Relaxed structures from a DFT study of MoO2Cl2 adsorbed on bare tetragonal W2N(001), of the β-Mo2N type

They can include metastable forms and reference structures, such as a clean host or a free molecule. Learned potentials proposed many of the starting structures, and made any amorphous part.

A slab (Cl2MoN32O2W64), relaxed in r2SCAN+rVV10 with the first 48 atoms held:
101
Lattice="12.1025 0 0 0 12.1025 0 0 0 27" pbc="T T F"
W 3.026 0 5
W 9.077 0 5
W 0 3.026 5
W 6.051 3.026 5
W 3.026 6.051 5
W 9.077 6.051 5
W 0 9.077 5
W 6.051 9.077 5
N 4.538 1.513 5.143
N 10.59 1.513 5.143
N 1.513 4.538 5.143
N 7.564 4.538 5.143
N 4.538 7.564 5.143
N 10.59 7.564 5.143
N 1.513 10.59 5.143
N 7.564 10.59 5.143
W 0 0 5.286
W 6.051 0 5.286
W 3.026 3.026 5.286
W 9.077 3.026 5.286
W 0 6.051 5.286
W 6.051 6.051 5.286
W 3.026 9.077 5.286
W 9.077 9.077 5.286
W 1.513 1.513 6.96
W 7.564 1.513 6.96
W 4.538 4.538 6.96
W 10.59 4.538 6.96
W 1.513 7.564 6.96
W 7.564 7.564 6.96
W 4.538 10.59 6.96
W 10.59 10.59 6.96
N 3.026 0 7.103
N 9.077 0 7.103
N 0 3.026 7.103
N 6.051 3.026 7.103
N 3.026 6.051 7.103
N 9.077 6.051 7.103
N 0 9.077 7.103
N 6.051 9.077 7.103
W 4.538 1.513 7.246
W 10.59 1.513 7.246
W 1.513 4.538 7.246
W 7.564 4.538 7.246
W 4.538 7.564 7.246
W 10.59 7.564 7.246
W 1.513 10.59 7.246
W 7.564 10.59 7.246
W 6.044 0.015 9.046
W 12.089 12.092 9.019
N 1.481 1.494 9.081
N 7.55 1.508 9.064
N 4.529 4.524 9.077
N 10.575 4.534 9.077
W 12.091 6.043 9.134
W 6.066 6.054 9.133
N 1.512 7.562 9.069
N 7.574 7.567 9.078
W 3.046 9.085 9.133
N 4.556 10.596 9.056
N 10.595 10.589 9.059
W 3.006 2.998 9.162
W 9.061 3.021 9.151
W 9.092 9.084 9.15
W 9.079 0.008 9.328
W 0.003 3.049 9.344
W 6.074 3.054 9.336
W 3.028 6.052 9.325
W 9.078 6.055 9.35
W 12.07 9.043 9.331
W 6.042 9.056 9.341
W 3.031 12.094 9.324
W 10.608 1.473 10.944
W 7.539 10.628 10.945
W 7.554 4.546 10.972
W 1.502 4.598 10.961
W 4.554 7.521 10.958
W 10.607 7.561 10.975
N 12.041 0.016 11.137
W 4.587 1.461 11.07
W 1.727 1.597 11.139
W 7.685 1.599 11.073
W 10.608 4.529 11.077
W 4.568 4.583 11.072
W 1.503 7.548 11.066
W 7.545 7.587 11.077
W 10.461 10.515 11.068
W 1.462 10.676 11.081
W 4.357 10.537 11.182
N 6.11 12.097 11.157
N 3.078 3.17 11.334
N 3.013 8.953 11.328
N 9.123 3.079 11.407
N 6.085 6.053 11.391
N 12.085 6.068 11.387
N 9.032 9.031 11.404
O 1.559 10.777 13.046
Mo 2.984 11.953 13.018
O 4.371 10.701 13.118
Cl 4.735 1.577 13.526
Cl 1.367 1.702 13.561

A slab (Cl2MoN32O2W64), relaxed in r2SCAN+rVV10 with the first 48 atoms held:
101
Lattice="12.1025 0 0 0 12.1025 0 0 0 27" pbc="T T F"
W 3.026 0 5
W 9.077 0 5
W 0 3.026 5
W 6.051 3.026 5
W 3.026 6.051 5
W 9.077 6.051 5
W 0 9.077 5
W 6.051 9.077 5
N 4.538 1.513 5.143
N 10.59 1.513 5.143
N 1.513 4.538 5.143
N 7.564 4.538 5.143
N 4.538 7.564 5.143
N 10.59 7.564 5.143
N 1.513 10.59 5.143
N 7.564 10.59 5.143
W 0 0 5.286
W 6.051 0 5.286
W 3.026 3.026 5.286
W 9.077 3.026 5.286
W 0 6.051 5.286
W 6.051 6.051 5.286
W 3.026 9.077 5.286
W 9.077 9.077 5.286
W 1.513 1.513 6.96
W 7.564 1.513 6.96
W 4.538 4.538 6.96
W 10.59 4.538 6.96
W 1.513 7.564 6.96
W 7.564 7.564 6.96
W 4.538 10.59 6.96
W 10.59 10.59 6.96
N 3.026 0 7.103
N 9.077 0 7.103
N 0 3.026 7.103
N 6.051 3.026 7.103
N 3.026 6.051 7.103
N 9.077 6.051 7.103
N 0 9.077 7.103
N 6.051 9.077 7.103
W 4.538 1.513 7.246
W 10.59 1.513 7.246
W 1.513 4.538 7.246
W 7.564 4.538 7.246
W 4.538 7.564 7.246
W 10.59 7.564 7.246
W 1.513 10.59 7.246
W 7.564 10.59 7.246
W 6.089 6.011 8.885
W 2.985 9.115 8.885
W 12.094 0.017 9.132
N 1.522 1.515 9.088
N 7.559 1.517 9.075
W 9.095 3.016 9.132
N 4.548 4.548 9.063
N 10.593 4.547 9.088
N 7.552 7.543 9.095
N 1.523 7.573 9.063
N 4.517 10.577 9.095
N 10.594 10.584 9.076
W 6.036 0 9.157
W 3.044 3.04 9.189
W 0.015 6.069 9.188
W 9.077 9.061 9.158
W 9.087 0.01 9.33
W 0.014 3.039 9.348
W 6.012 3.007 9.349
W 2.897 5.922 9.322
W 12.085 9.037 9.348
W 6.159 9.184 9.328
W 3.07 0.008 9.36
W 9.085 6.095 9.359
W 7.547 4.537 10.902
N 6.09 5.992 10.948
W 4.52 7.544 10.856
N 2.966 9.116 10.947
W 1.511 10.572 10.902
W 4.544 1.488 11.008
W 10.59 1.512 10.965
W 1.464 4.489 11.02
W 10.565 7.567 11.007
W 7.628 10.654 10.989
W 1.51 1.472 11.085
W 7.592 1.558 11.074
W 4.455 4.529 11.137
W 10.549 4.536 11.085
W 1.504 7.481 11.137
W 10.634 10.617 11.074
W 7.515 7.728 11.22
W 4.701 10.54 11.22
N 6.101 0.04 11.385
N 12.093 0.02 11.376
N 2.989 2.983 11.408
N 9.097 3.016 11.375
N 12.061 6.014 11.408
N 9.118 9.127 11.385
O 6.847 7.738 13.032
O 4.712 9.871 13.032
Mo 4.945 7.97 13.07
Cl 4.642 5.313 13.494
Cl 2.288 7.669 13.494

A slab (Cl2MoN32O2W64), relaxed in r2SCAN+rVV10 with the first 48 atoms held:
101
Lattice="12.1025 0 0 0 12.1025 0 0 0 27" pbc="T T F"
W 3.026 0 5
W 9.077 0 5
W 0 3.026 5
W 6.051 3.026 5
W 3.026 6.051 5
W 9.077 6.051 5
W 0 9.077 5
W 6.051 9.077 5
N 4.538 1.513 5.143
N 10.59 1.513 5.143
N 1.513 4.538 5.143
N 7.564 4.538 5.143
N 4.538 7.564 5.143
N 10.59 7.564 5.143
N 1.513 10.59 5.143
N 7.564 10.59 5.143
W 0 0 5.286
W 6.051 0 5.286
W 3.026 3.026 5.286
W 9.077 3.026 5.286
W 0 6.051 5.286
W 6.051 6.051 5.286
W 3.026 9.077 5.286
W 9.077 9.077 5.286
W 1.513 1.513 6.96
W 7.564 1.513 6.96
W 4.538 4.538 6.96
W 10.59 4.538 6.96
W 1.513 7.564 6.96
W 7.564 7.564 6.96
W 4.538 10.59 6.96
W 10.59 10.59 6.96
N 3.026 0 7.103
N 9.077 0 7.103
N 0 3.026 7.103
N 6.051 3.026 7.103
N 3.026 6.051 7.103
N 9.077 6.051 7.103
N 0 9.077 7.103
N 6.051 9.077 7.103
W 4.538 1.513 7.246
W 10.59 1.513 7.246
W 1.513 4.538 7.246
W 7.564 4.538 7.246
W 4.538 7.564 7.246
W 10.59 7.564 7.246
W 1.513 10.59 7.246
W 7.564 10.59 7.246
N 1.524 1.525 9.088
N 7.559 1.527 9.069
W 9.089 3.016 9.131
N 4.543 4.542 9.056
N 10.599 4.533 9.065
W 0.005 6.045 9.127
W 6.061 6.059 9.094
N 1.528 7.554 9.071
N 7.561 7.563 9.067
W 3.012 9.085 9.133
W 9.067 9.068 9.122
N 4.527 10.598 9.064
N 10.589 10.587 9.078
W 6.057 12.096 9.122
W 3.049 3.049 9.18
W 12.092 12.092 9.158
W 12.091 2.981 9.344
W 9.102 6.067 9.327
W 12.083 9.044 9.331
W 6.07 9.107 9.326
W 2.972 12.089 9.347
W 9.045 12.082 9.33
W 6.051 3.076 9.356
W 3.051 6.03 9.362
W 7.641 4.537 10.945
W 4.535 7.635 10.94
W 4.561 1.506 11.023
W 10.523 1.501 10.962
W 1.516 4.559 11.033
W 10.592 7.549 10.975
W 1.503 10.52 10.962
W 7.547 10.596 10.977
W 7.532 1.507 11.065
W 10.585 4.514 11.063
W 1.51 7.543 11.068
W 7.613 7.614 11.064
W 10.511 10.509 11.07
W 4.534 10.588 11.062
W 1.246 1.275 11.166
N 2.654 2.717 11.214
W 4.742 4.753 11.19
N 12.059 6.071 11.307
N 6.177 6.175 11.296
N 6.069 12.066 11.332
N 9.067 3.005 11.372
N 3.017 9.075 11.371
N 9.055 9.058 11.385
N 11.907 11.905 11.386
O 4.444 1.692 12.979
Mo 3.528 3.305 12.959
O 4.798 4.586 13.17
Cl 1.565 4.64 13.532
Cl 1.437 1.341 13.569

A slab (Cl2MoN32O2W64), relaxed in rev-vdW-DF2 with the first 48 atoms held:
101
Lattice="12.1522 0 0 0 12.1522 0 0 0 27.1107" pbc="T T F"
W 3.038 0 5.021
W 9.114 0 5.021
W 0 3.038 5.021
W 6.076 3.038 5.021
W 3.038 6.076 5.021
W 9.114 6.076 5.021
W 0 9.114 5.021
W 6.076 9.114 5.021
N 4.557 1.519 5.164
N 10.633 1.519 5.164
N 1.519 4.557 5.164
N 7.595 4.557 5.164
N 4.557 7.595 5.164
N 10.633 7.595 5.164
N 1.519 10.633 5.164
N 7.595 10.633 5.164
W 0 0 5.308
W 6.076 0 5.308
W 3.038 3.038 5.308
W 9.114 3.038 5.308
W 0 6.076 5.308
W 6.076 6.076 5.308
W 3.038 9.114 5.308
W 9.114 9.114 5.308
W 1.519 1.519 6.989
W 7.595 1.519 6.989
W 4.557 4.557 6.989
W 10.633 4.557 6.989
W 1.519 7.595 6.989
W 7.595 7.595 6.989
W 4.557 10.633 6.989
W 10.633 10.633 6.989
N 3.038 0 7.132
N 9.114 0 7.132
N 0 3.038 7.132
N 6.076 3.038 7.132
N 3.038 6.076 7.132
N 9.114 6.076 7.132
N 0 9.114 7.132
N 6.076 9.114 7.132
W 4.557 1.519 7.276
W 10.633 1.519 7.276
W 1.519 4.557 7.276
W 7.595 4.557 7.276
W 4.557 7.595 7.276
W 10.633 7.595 7.276
W 1.519 10.633 7.276
W 7.595 10.633 7.276
W 6.069 0.007 9.11
N 1.495 1.506 9.114
N 7.586 1.517 9.109
N 4.55 4.544 9.118
N 10.623 4.557 9.12
N 1.519 7.595 9.11
N 7.602 7.595 9.12
N 4.57 10.635 9.092
N 10.636 10.631 9.103
W 12.14 12.149 9.083
W 3.018 3.012 9.202
W 9.104 3.035 9.188
W 6.089 6.077 9.172
W 12.144 6.071 9.173
W 3.058 9.122 9.171
W 9.125 9.12 9.187
W 9.116 0.007 9.374
W 0 3.058 9.386
W 6.093 3.059 9.377
W 3.038 6.074 9.37
W 9.114 6.079 9.393
W 6.072 9.102 9.383
W 12.124 9.085 9.372
W 3.047 12.146 9.366
W 10.647 1.489 11.011
W 1.51 4.611 11.027
W 7.584 4.563 11.032
W 4.571 7.555 11.021
W 10.65 7.594 11.035
W 7.578 10.664 11.015
W 4.593 1.476 11.13
W 7.699 1.592 11.127
W 10.645 4.542 11.132
W 4.582 4.601 11.126
W 1.507 7.574 11.12
W 7.581 7.62 11.131
W 10.523 10.568 11.122
W 1.484 10.71 11.135
N 12.093 0.02 11.208
W 1.699 1.579 11.194
W 4.413 10.605 11.238
N 6.135 12.146 11.232
N 9.146 3.08 11.443
N 3.075 3.163 11.367
N 6.108 6.077 11.424
N 12.132 6.088 11.421
N 3.038 9.005 11.353
N 9.082 9.078 11.44
O 1.581 10.804 13.11
Mo 2.999 11.999 13.087
O 4.399 10.752 13.183
Cl 4.735 1.594 13.587
Cl 1.38 1.689 13.623

A slab (Cl2MoN32O2W64), relaxed in vdW-DF2 with the first 48 atoms held:
101
Lattice="12.4571 0 0 0 12.4571 0 0 0 27.7911" pbc="T T F"
W 3.115 0 5.146
W 9.343 0 5.146
W 0 3.115 5.146
W 6.228 3.115 5.146
W 3.115 6.228 5.146
W 9.343 6.228 5.146
W 0 9.343 5.146
W 6.228 9.343 5.146
N 4.671 1.557 5.294
N 10.9 1.557 5.294
N 1.557 4.671 5.294
N 7.786 4.671 5.294
N 4.671 7.786 5.294
N 10.9 7.786 5.294
N 1.557 10.9 5.294
N 7.786 10.9 5.294
W 0 0 5.441
W 6.228 0 5.441
W 3.115 3.115 5.441
W 9.343 3.115 5.441
W 0 6.228 5.441
W 6.228 6.228 5.441
W 3.115 9.343 5.441
W 9.343 9.343 5.441
W 1.557 1.557 7.164
W 7.786 1.557 7.164
W 4.671 4.671 7.164
W 10.9 4.671 7.164
W 1.557 7.786 7.164
W 7.786 7.786 7.164
W 4.671 10.9 7.164
W 10.9 10.9 7.164
N 3.115 0 7.311
N 9.343 0 7.311
N 0 3.115 7.311
N 6.228 3.115 7.311
N 3.115 6.228 7.311
N 9.343 6.228 7.311
N 0 9.343 7.311
N 6.228 9.343 7.311
W 4.671 1.557 7.458
W 10.9 1.557 7.458
W 1.557 4.671 7.458
W 7.786 4.671 7.458
W 4.671 7.786 7.458
W 10.9 7.786 7.458
W 1.557 10.9 7.458
W 7.786 10.9 7.458
W 6.231 0.025 9.25
W 12.436 12.445 9.218
N 1.55 7.787 9.349
N 1.519 1.53 9.399
N 7.765 1.55 9.357
W 3.104 3.104 9.43
W 9.331 3.122 9.407
N 4.669 4.657 9.355
N 10.887 4.668 9.358
W 6.258 6.237 9.37
W 12.438 6.215 9.371
N 7.799 7.786 9.359
W 3.12 9.332 9.4
W 9.355 9.339 9.406
N 4.701 10.913 9.364
N 10.917 10.905 9.352
W 3.112 6.223 9.637
W 9.342 0.006 9.656
W 0.016 3.136 9.679
W 6.279 3.163 9.665
W 9.346 6.232 9.687
W 6.208 9.326 9.67
W 12.392 9.287 9.666
W 3.117 12.438 9.653
W 10.945 1.477 11.283
W 7.747 4.701 11.332
W 1.511 4.765 11.312
W 4.728 7.701 11.304
W 10.951 7.758 11.34
W 7.72 10.979 11.286
N 6.305 0.018 11.428
W 4.774 1.456 11.4
W 7.992 1.713 11.432
W 10.907 4.621 11.433
W 4.684 4.71 11.415
W 1.571 7.77 11.413
W 7.773 7.843 11.431
W 10.68 10.747 11.431
W 1.433 11.047 11.438
N 12.364 12.447 11.412
W 1.862 1.71 11.497
W 4.402 10.75 11.536
N 3.185 3.31 11.685
N 6.274 6.221 11.706
N 12.428 6.244 11.701
N 3.098 9.148 11.68
N 9.424 3.195 11.781
N 9.256 9.265 11.78
O 1.561 11.129 13.433
Mo 3.07 12.284 13.428
O 4.459 10.973 13.504
Cl 4.921 1.566 13.935
Cl 1.456 1.776 13.977
